Computed values

According to r²SCAN, an As dangling bond (backed by one Al, one Ga and one In) with added S near the interface of Al2O3 on As-terminated In0.5Ga0.5As(001) (0.8 Å into the In0.5Ga0.5As from interface 2, the lower As-terminated (001) face of In0.5Ga0.5As against Al2O3) (remark: one site in one model; the defect moves or rebonds away from this site; the site was built around H, so may be tight; a lower structure may be missing; the passivant also bonds to other atoms; not checked against measurements) has a binding energy of S relative to a free S atom (positive if bound), charge state +1 before and after binding of 3.11 eV and an E_bind(S) (relative to the isolated atom, ε_F at the VBM of In₀.₅Ga₀.₅As, positive if exothermic) of 3.39 eV.